Crystal  Space group  Functional  Polarization extinction ratio (PER) of the wire grid at 193 nm [dB]  193 nm transmittance as a wire-grid polarizer [%]
Nb3O14Pr3Sr2  C2, monoclinic  Meep, on r²SCAN with the gap of HSE06  46.3  28
Ge3N4Na  Aea2, orthorhombic  Meep, on r²SCAN+rVV10 with the gap of HSE06  31.9  26
NdCd4  Imma  Meep, on r²SCAN  4.4  25
lead hafnate  Pbam, orthorhombic  Meep, on r²SCAN with the gap of HSE06  34.4  20